Calculated properties

Formula	Space group	Case	Method	Result
PbSi$_{4}$C$_{5}$	R3m, No. 160	-	SevenNet-l3i5 (machine-learned potential)	incompressibility 192 GPa
In$_{3}$GaTeSe$_{3}$	Pm, No. 6	-0.75% biaxial strain in the (001) plane	PBE+D3(BJ)	volume 29 Å³ per atom